r2SCAN gives ScPd₂Sb (Fm3̄m, No. 225) (remark: doubtful: the cell is unstable against strain in DFT) an elastic constant C11 of 111.1 GPa, an elastic constant C12 of 140.3 GPa and an elastic constant C44 of 57.10 GPa.

PET-MAD-S 1.6 (machine-learned potential) predicts that tungsten (Fm3̄m, No. 225) (remark: doubtful: the cell is unstable against strain in DFT) has an elastic constant C11 of 159.8 GPa, an elastic constant C12 of 275.7 GPa and an elastic constant C44 of -5.76 GPa.

r2SCAN predicts that Rb₃TaTe₄ (I4̄3m, No. 217) has an elastic constant C11 of 26.48 GPa, an elastic constant C12 of 4.36 GPa and an elastic constant C44 of -2.67 GPa.

PET-OMAD-S (machine-learned potential) predicts that AgInSn (R3m) (remark: doubtful: it relaxed to a cell whose proportions differ from the given one's by over 8%) has an elastic constant C11 of 64.59 GPa, an elastic constant C12 of 51.79 GPa, an elastic constant C13 of 56.79 GPa, an elastic constant C33 of 73.24 GPa and an elastic constant C44 of -2.42 GPa.

PBEsol predicts that MgTaRuPt (F4̄3m, No. 216) (remark: doubtful: the cell is unstable against strain in DFT) has an elastic constant C11 of 155.9 GPa, an elastic constant C12 of 239.8 GPa and an elastic constant C44 of 97.54 GPa.

HSE06 predicts that Pb2CdSeO6 (Fm-3m) (remark: doubtful: the cell is unstable against strain in DFT) has an elastic constant C11 of 230.3 GPa, an elastic constant C12 of 95.28 GPa and an elastic constant C44 of -108.4 GPa.

MACE-MPA-0 (machine-learned potential) predicts that Cs2Rb2KCuBi2 (R-3m) has an elastic constant C11 of 20.33 GPa, an elastic constant C12 of 9.21 GPa, an elastic constant C13 of 3.18 GPa, an elastic constant C33 of 31.81 GPa and an elastic constant C44 of 2.84 GPa.

MACE-MPA-0 (machine-learned potential) gives FeHg₂Al₃Ga₃ (P6̄2m, No. 189) an elastic constant C11 of 56.74 GPa, an elastic constant C12 of 70.23 GPa, an elastic constant C13 of 39.79 GPa, an elastic constant C33 of 48.28 GPa and an elastic constant C44 of -4.67 GPa.

LDA gives RuInF6 (R-3m) (remark: not the ground state; doubtful) an elastic constant C11 of 32.57 GPa, an elastic constant C12 of 78.22 GPa, an elastic constant C13 of 48.31 GPa, an elastic constant C33 of 197.6 GPa and an elastic constant C44 of -2.59 GPa.

PBEsol predicts that Ta₄RhIn (I422, No. 97) (remark: doubtful: the cell is unstable against strain in DFT) has an elastic constant C11 of 251.6 GPa, an elastic constant C12 of 202.2 GPa, an elastic constant C13 of 159.5 GPa, an elastic constant C33 of 309.8 GPa and an elastic constant C44 of -31.75 GPa.

EAM (force field) gives MoAl₂ (P6₄22, No. 181) (remark: doubtful: the cell is unstable against strain in DFT) an elastic constant C11 of 152.7 GPa, an elastic constant C12 of 100.4 GPa, an elastic constant C13 of 81.76 GPa, an elastic constant C33 of 215.9 GPa and an elastic constant C44 of -57.47 GPa.

r2SCAN predicts that Hf₃SiO₈ (I4̄2m, No. 121) (remark: doubtful: the cell is unstable against strain in DFT) has an elastic constant C11 of 363.8 GPa, an elastic constant C12 of 266.6 GPa, an elastic constant C13 of 137.1 GPa, an elastic constant C33 of 368.4 GPa and an elastic constant C44 of -7.86 GPa.

PBEsol gives RhCo₂Pt₂Al₅ (P4/mmm, No. 123) (remark: doubtful: two programs disagree under PBEsol) an elastic constant C11 of 239.1 GPa.

MACE-MPA-0 (machine-learned potential) gives PtRuF₆ (P312, No. 149) an elastic constant C11 of 65.26 GPa, an elastic constant C12 of 50.13 GPa, an elastic constant C13 of 43.43 GPa, an elastic constant C33 of 85.45 GPa and an elastic constant C44 of -175.8 GPa.

LDA gives Ca₂BiI (P3m1, No. 156) an elastic constant C11 of 45.60 GPa, an elastic constant C12 of 19.46 GPa, an elastic constant C13 of 20.94 GPa, an elastic constant C33 of 53.75 GPa and an elastic constant C44 of -1.39 GPa.

PET-OMat-S (machine-learned potential) gives NaBaCdP (P4/nmm) (remark: doubtful: the cell is unstable against strain in DFT) an elastic constant C11 of 19.47 GPa, an elastic constant C12 of 35.87 GPa, an elastic constant C13 of 15.90 GPa, an elastic constant C33 of 26.66 GPa and an elastic constant C44 of 6.37 GPa.